DFT (PBEsol) gives MgLaNi2Si2 [#164] a cell volume per atom of 16.6 Å³/atom. HSE06 hybrid DFT predicts that Al substituting for Cd (site 1 of 5) in Cd5SSe4 [Cm] (1 in 15) has a calculated widest DOS gap near the Fermi level EF of 1.501 eV and a calculated gap between the highest occupied and lowest unoccupied levels of 0.000 eV. MACE-MPA-0 (machine-learned potential) gives CrRu6Pd2 [Immm] a Hill shear modulus of 142.6 GPa, an aggregate Young's modulus Y (VRH) of 360.3 GPa, an ω_max(Γ) of the simulation cell of 193.0 cm⁻¹, a ΔH_mix relative to CrRu8 (I4/mmm) and CrPd8 (I4/mmm) of 40.01 meV/atom, a VRH Poisson's ratio of 0.264 and a polycrystalline longitudinal sound velocity of 6.242 km s⁻¹. r2SCAN meta-GGA gives Cs4CrSeS3 [#8] a largest on-site spin moment of 2.112 μB and a ΔH_mix relative to Cs4CrSe4 (I-42m) and Cs4CrS4 (I-42m) of 0.536 meV/atom. DFT (PBEsol) gives neutral interstitial N (N_i) in Hf4IrZn3 [#47] (32 atoms/cell) a density of states within about 0.4 eV of the Fermi energy of 0.526 states/eV per atom. DFT (PBEsol) predicts that ordered Zn4Al0.5Ga0.5 [#12] has a mean interatomic distance between aluminum and its 12 nearest neighbouring atoms of 2.785 Å and a mean interatomic distance between gallium and its 12 nearest neighbouring atoms of 2.792 Å. MS0 gives a sheet of Mo2ReS4Se2 [#8] (2-layer slab) a calculated bandgap of 0.00 eV. MGGAC predicts that substitutional Co on the Se site (Co_Se) in beta-InSe (6.25% Co-doped) (remark: doubtful) has a net spin magnetisation per cell of 1 μB and a largest on-site spin moment of 1.757 μB. r2SCAN meta-GGA predicts that Ir2CoAl4 [R-3m] has a unit cell dimension a of 4.161 Å and a c-axis lattice parameter of 19.98 Å. mBEEF gives a sheet of Ti2VSe6 [#12] (2-layer slab) a net magnetic moment μ of 0.16 μB per atom. HSE06 hybrid DFT gives RbK2Br3 [#164] a calculated bandgap of 5.54 eV. HSE06 hybrid DFT predicts that neutral antisite Mn on the Sb sublattice (Mn_Sb) in LiMnSb [#129] (24 atoms/cell) (remark: doubtful: the moment doesn't fit the electron count, so bands are partly filled on this k-mesh) has a calculated gap between the highest occupied and lowest unoccupied levels of 0.000 eV, a net spin magnetisation per cell of 4.5 μB and a largest on-site spin moment of 4.391 μB.